DFT results

When ScHfPd$_6$ (space group P4/mmm) is calculated with DFT (LDA) (remark: doubtful: the average over energy may be far from the value at the Fermi level itself, and can even change the other way), the electronic density of states near the Fermi level (within about 0.4 eV) is 0.346 states/eV per atom.
We ran BLYP on eta2-AlCu (space group C2/m) and found that its electronic density of states near the Fermi level (within about 0.4 eV) is 0.215 states/eV per atom.
When neutral antisite palladium on the tantalum sublattice in Ta$_2$Pd$_9$Au (space group P4/mmm) (calculated in a cell of 24 atoms) is calculated with DFT-PBEsol, the electronic density of states near the Fermi level (within about 0.4 eV) is 0.712 states/eV per atom.
We ran DFT-r2SCAN on a neutral C interstitial in Zn3GeSb4 (space group I-42m) (32-atom cell) and found that its electronic density of states near the Fermi level (within about 0.4 eV) is 0.322 states/eV per atom.
We ran DFT-PBEsol on carbon-site boron (site 6 of 8) in Si$_3$C$_4$ (space group Imm2) (12.5% B substitution) and found that its electronic density of states near the Fermi level (within about 0.4 eV) is 0.063 states/eV per atom.
We ran vdW-DF-cx on germanium-site gallium in La$_2$Cu$_2$GeSn (space group P$\bar{6}$m2) (substitution level 1/4) and found that its electronic density of states near the Fermi level (within about 0.4 eV) is 0.600 states/eV per atom.
We ran BLYP on molybdenum-site zinc in hexagonal molybdenum phosphide (substitution level 1/27) and found that its electronic density of states near the Fermi level (within about 0.4 eV) is 0.407 states/eV per atom.
When sulfur-site bromine in uranium oxysulfide (space group P4/nmm) (substitution level 1/8) is calculated with DFT-PBEsol (remark: doubtful), the electronic density of states near the Fermi level (within about 0.4 eV) is 1.766 states/eV per atom and the near-E$_F$ spin polarization is 90.91 %.